Crystal	System	Method	Lowest vibrational frequency in the harmonic approximation [1/cm]
gaseous W(C3H6N2)(CO)5 (C3H6N2 has SMILES [C-]1=[NH+]CCN1)	from the crystal with space group P-1, 2 formula units per primitive cell	rev-vdW-DF2	9
gaseous Ba(C14H23)2(thf) (C14H23 has SMILES CC(C)c1cc(C(C)C)c(C(C)C)[cH-]1)	from the crystal with space group C2/c, 2 formula units per primitive cell, hypothetical packing copied from the Sr analogue	rev-vdW-DF2	13